DFT results

Crystal, Space group, System, Theory, Result
Mo, Im-3m, "ordered alloy with Zn on 1 of 16 Mo sites, neutral Mo15Zn cell of symmetry Pm-3m, in tension along [100], other stresses relaxed", r2SCAN meta-GGA, [010] lateral strain at a longitudinal tensile strain of 15% -4.6 %
cubic Ru (ruthenium metal), "Fm-3m, #225", "[111] tensile test at a constant confining pressure of 8 GPa, other stresses relaxed, stress and strain measured from the hydrostatically compressed state", r2SCAN meta-GGA, lateral strain ε_lat normal to the plane containing the load axis and [1-10] at 1% longitudinal tensile strain -0.2 %; lateral strain ε_lat normal to the plane containing the load axis and [1-10] at 2.5% longitudinal tensile strain -0.5 %
W, Im-3m, "ordered alloy with Cu on 1 of 16 W sites, neutral W15Cu cell of symmetry Pm-3m, in tension along [100], other stresses relaxed", r2SCAN meta-GGA, [010] lateral strain at a longitudinal tensile strain of 1% -0.3 %; [010] lateral strain at a longitudinal tensile strain of 2.5% -0.7 %; [010] lateral strain at a longitudinal tensile strain of 5% -1.4 %; [010] lateral strain at a longitudinal tensile strain of 7.5% -2.2 %; [010] lateral strain at a longitudinal tensile strain of 10% -3.0 %; [010] lateral strain at a longitudinal tensile strain of 12.5% -3.9 %